{"formula": "Rb3Fe2Cl8", "sg": "C2/m, monoclinic", "xc": "HSE06", "largest magnitude of the magnetisation integrated over one Fe-centred atomic sphere [μB]": 3.75}
{"formula": "Sr2ZrPt4Sn3", "sg": "P-4m2, tetragonal", "xc": "r2SCAN", "density of states at the Fermi energy [per eV per atom]": 0.54}